Within r²SCAN, Ba2CuFO2 (space group R-3m, rhombohedral) is found to have a compression modulus of 49 GPa.